Simulation summary

Task: estimate the r2SCAN + a Boltzmann size-effect model result for Ti2SnC MAX phase in P63/mmc ((11-20) top surface, current in that plane and perpendicular to [1-100], single crystal with fully diffuse surfaces) (remark: not checked against measurements; its bulk resistivity comes from a calculation that missed its lab check).
Answer: thin-film resistivity at 295 K (5 nm thick) 42.6 μΩ cm, thin-film resistivity at 295 K (10 nm thick) 35.8 μΩ cm and thin-film resistivity at 295 K (20 nm thick) 31.8 μΩ cm

Task: estimate the LAK on r2SCAN geometries result for an O atom (neighbours Zn at 2.06 Å (which has 5 O), In at 2.11 Å (4 O), In at 2.14 Å (5 O), Ga at 2.20 Å (5 O); 2.65 Å from the defect) at an O vacancy (charge +1; the missing O was bonded to 1 In, 1 Ga and 2 Zn; nearest metals Zn at 1.8 Å, In at 2.0 Å, Zn at 2.3 Å, Ga at 2.5 Å and Zn at 3.2 Å) in amorphous 1:1:2 indium-gallium-zinc oxide (remark: a learned potential made the glass; it may ionize in a larger cell; this form is never the stable one in HSE06).
Answer: net s spin on the atom (in its PAW sphere) 0.009 electrons and net p spin on the atom (in its PAW sphere) 0.074 electrons

Q: What does HSE06 + Boltzmann transport with a constant mean free path give for SrRu2As2 in I4/mmm (r2SCAN structure) (remark: the same calculation in r2SCAN missed its lab check; the mean Hall coefficient's sign depends on the scattering that is assumed)?
A: The ordinary weak-field Hall coefficient at 295 K (negative if electron-like) (field along a) is 4.57 ×10⁻¹⁰ m³/C, the ordinary weak-field Hall coefficient at 295 K (negative if electron-like) (field along c) is -11.3 ×10⁻¹⁰ m³/C and the ordinary weak-field Hall coefficient at 295 K (negative if electron-like) (averaged over directions) is -0.730 ×10⁻¹⁰ m³/C.

Q: What does CCSD(T)//ωB97X-D3(BJ) give for the silylation channel of the gas-phase InCl3 + SiHCl3 reaction leading to In(SiCl3)Cl2 + HCl (remark: not checked against measurements; its basis overbinds saddles with such heavy atoms, so the barrier is probably too low)?
A: The activation enthalpy at 298 K (from separated reactants, singlet path) is 151.4 kJ/mol.

Task: estimate the HSE06 result for Fe on Si's site in diamond cubic Si in Fd-3m (charge -1, spin 5/2, about Td symmetry, nucleus: Si with 4 Si at 2.35 to 2.36 Å, 7.7 Å from the atom with the most spin, mean of 12 alike) (remark: the isotropic part lacks core polarization).
Answer: principal ²⁹Si hyperfine value (smallest in size) -0.74 MHz, principal ²⁹Si hyperfine value (middle in size) -0.79 MHz and principal ²⁹Si hyperfine value (largest in size) -1.37 MHz

Task: estimate the HISS + one-dimensional multiphonon theory with HSE06 coupling result for the S_O defect in monoclinic HfO2 (O site surrounded by 3 Hf atoms averaging 2.08 Å away, m_tot(q = +2) = 0 μB, m_tot(q = +1) = 1 μB) (remark: it has rearranged away from the named sites; a lower electronic state was found; one charge is never the lowest (negative U); the carrier changes its orbital on the way; the host also self-traps holes; such values missed their lab check badly, and real capture can be far faster).
Answer: direct multiphonon capture cross-section at 300 K (hole capture at charge +1) 5.2e-18 cm²

Task: estimate the one-shot HSE06 on r2SCAN+rVV10 orbitals and geometries result for a free-standing (100) film of 4 cation layers cut from monoclinic (P21/c) ZrO2 (bare) (remark: not checked against measurements; the k-mesh can miss a band edge).
Answer: electron affinity (from the bulk band edge, mean of both faces) 3.20 eV

Task: estimate the PBEsol result for brookite TiO2 with 1 Al for Ti and 1 Ta for Ti in 8 formula units (most stable configuration found, fully relaxed cell) (remark: the same calculation in r2SCAN+rVV10 missed its lab check; these methods wrongly put other TiO2 phases below rutile; the brookite cell's phonons weren't tested).
Answer: energy relative to the rutile phase -36.9 meV per formula unit

Q: What does r2SCAN + transition-state theory with a kT/h prefactor give for V_O defect in the interface region of a-Al2O3 on a-InGaZnO4 (0.2 Å into the amorphous InGaZnO4 from interface 1, total charge +1, reaction: H in the O vacancy → the vacancy + H on a nearby anion) (remark: one path at one site in one model; not checked against measurements)?
A: The log10 of the zero-point-corrected forward rate per second (at 125 °C) is -6.7 and the log10 of the zero-point-corrected forward rate per second (at 400 °C) is 1.5.

Task: estimate the HSE06 on r2SCAN geometries result for an In atom (neighbours O at 2.12, 2.14, 2.20 and 2.38 Å; H at 1.74 Å; nearest metal Zn at 3.10 Å; 1.74 Å from the defect) at an O vacancy holding one H (charge -1; as H on metal; the missing O was bonded to 3 In; nearest metals In at 2.1 Å, In at 2.1 Å, In at 2.2 Å, Ga at 3.3 Å and In at 3.3 Å) in amorphous 2:1:2 indium-gallium-zinc oxide (remark: such values missed their lab check, which had only other elements; a learned potential made the glass; metals trap two of the electrons, and in HSE06 such forms are almost never as stable as charge +1).
Answer: quadrupole coupling C_Q of ¹¹⁵In 272 MHz and field-gradient asymmetry η 0.81

Task: estimate the ωB97M-V//PBE0-D3(BJ) result for the gas-phase reaction Y(OAc)3 → Y(OAc)2 + OAc (remark: not checked against measurements; the functionals disagree widely).
Answer: bond dissociation enthalpy at 298 K 606.7 kJ/mol, Gibbs energy of reaction at 298 K and 1 bar 552 kJ/mol, Gibbs energy of reaction at 500 K and 1 bar 513 kJ/mol and Gibbs energy of reaction at 700 K and 1 bar 474 kJ/mol

Task: estimate the PBE0-D3(BJ)//ωB97X-D3(BJ) result for electron-impact ion-pair formation from gas-phase MoO(OH) giving Mo(OH)⁺ and O⁻ (remark: not checked against measurements).
Answer: thermochemical threshold energy at 0 K 12.60 eV

Q: What does r2SCAN+rVV10 give for Si• with Ge, O and Si back bonds near the interface of HfO2/SiO2 on Si0.75Ge0.25(001) coherently strained to Si (0.6 Å into the Si0.75Ge0.25 from interface 1, the upper (001) face of Si0.75Ge0.25 against SiO2, total charge 0, reaction: Si-H + HF → Si-F + H2) (remark: one path at one site in one model; not checked against measurements)?
A: The energy of the initial state relative to the neutral passivated site alone and HF in the gas is 0.29 eV, the energy of the transition state relative to the neutral passivated site alone and HF in the gas is 1.05 eV, the energy of the final state relative to the neutral passivated site alone and HF in the gas is -1.31 eV and the reaction energy from separated reactants to separated products is -1.31 eV.

Task: estimate the r2SCAN+rVV10//rev-vdW-DF2 result for the decomposition of surface-bound MoOBr3 to surface-bound MoBr3 and oxygen adatom on Mo(321) (remark: this method puts whole depositions too far uphill).
Answer: reaction energy (each species adsorbed separately) 0.58 eV

Q: What does r2SCAN+rVV10 give for the reaction Cl* + H* → HCl(g) (recombinative desorption) at neighbouring atoms of two dimers in one row (Si-Cl and Ge-H) on otherwise clean Si0.5Ge0.5(001)-2×1, strained to the lattice of Si (−2.0%) (2.36 nm² cell) (remark: one random arrangement of the alloy; the saddle may be that of another motion)?
A: The Cl-H distance at the transition state (a bond that the reaction forms) is 1.32 Å, the Ge-H distance at the transition state (a bond that the reaction breaks) is 2.32 Å, the Si-Cl distance at the transition state (a bond that the reaction breaks) is 4.07 Å and the lower bound on the transition state's imaginary frequency is 19 cm-1.

Task: estimate the r2SCAN ΔSCF on r2SCAN+rVV10 geometries result for a C atom (in C3H9Si; bonded to 3 H and Si; one of 3 alike) of reacted SiHMe3 (split into C3H9Si (on Co) and H (on Co)) on clean Co(0001) surface (adsorbed at a surface density of 1.19 × 10¹⁴ per cm²) (remark: not checked against measurements; other products may be lower).
Answer: core-level C 1s binding-energy shift (relative to C bonded to 3 H and Si in gaseous SiHMe3, after adding the adsorbate-free surface's work function) -1.51 eV, initial-state part of the C 1s shift (relative to C bonded to 3 H and Si in gaseous SiHMe3, after adding the adsorbate-free surface's work function) 0.88 eV and final-state (screening) part of the C 1s shift (relative to C bonded to 3 H and Si in gaseous SiHMe3, after adding the adsorbate-free surface's work function) -2.39 eV